o-hafnium oxide (Pca21), Ti–Si complex (Ti(Hf)–Si(Hf)), charge +1, spin 1/2, about C1 symmetry, nucleus: Si with 6 O at 1.77 to 1.86 Å, part of the defect, 1.83 Å from the atom with the most spin / DFT-HSE06 (remark: a lower, rearranged state exists; the electron may be partly the host's own) / local spin population from Voronoi analysis -0.013 electrons / spin-up minus spin-down s occupation in the atom's PAW sphere -0.003 electrons / PAW-sphere p spin population of the atom -0.007 electrons / integrated d spin density inside the atomic PAW sphere -0.003 electrons
4H-silicon carbide, Ir interstitial defect, 4H polytype, charge 0, spin 1/2, about C1 symmetry, nucleus: Si with 3 C at 1.81 to 2.03 Å and 1 Ir at 2.14 Å, 2.87 Å from the atom with the most spin / DD-PBE0 on HSE06 geometries / local spin population from Voronoi analysis 0.026 electrons